Calculated properties

When the intermediate in the aqueous cleavage of the Al-O bond of Al(OH)2(H2O)-OAl(OH)2(H2O) (a cluster model of Al2O3) by HCl (3 further explicit waters, etchant at 1 mol/L, its parts already together, a path on which the metal first binds the new group; at this point: with the bond whole and a new group other than water on the metal) is calculated with B3LYP-D4/C-PCM, the Al-O distance (bond to the leaving group) is 1.916 Å, the Al-Cl distance (new bond) is 2.337 Å and the angle between the new bond and the bond to the leaving group is 89 degrees.
We ran ωB97X-D3(BJ) on the gas-phase reaction Al(CH3CH(CH3)O)(CH3)2 + HOSiH2OSiH2OH → Al(OSiH2OSiH2OH)(CH3)2 + CH3CH(CH3)OH (second reactant: a molecular model of a pair of neighbouring silanols; surface modeled: silica) (remark: the new group bends back onto the metal, which a surface may not allow) and found that its Al-O distance (new bond in the first product) is 1.75 Å, its Al-O Mayer bond order (new bond in the first product) is 0.94 and its Hirshfeld charge on the Al in the first product is 0.52 e.
When the reactant complex of the gas-phase ligand exchange Ir(acac)(CO)2 + AlH3 → IrH(CO)2 + AlH2(acac) (singlet; acac: acetylacetonate) is calculated with ωB97X-D3(BJ), the Al-O distance (bond that the reaction forms) is 1.98 Å and the Al-O Mayer bond order (bond that the reaction forms) is 0.41.